{"formula": "HfZr3O8", "sg": "I-42m", "case": "+1.5% uniaxial strain along [001], other dimensions held", "xc": "GGA-PBE", "remark": "doubtful", "hole effective mass (harmonic mean over directions) [m0]": 1.323}
{"formula": "cubic CsBaI3", "sg": "Pm-3m", "xc": "GGA-PBE", "heat of formation [eV/atom]": -1.80}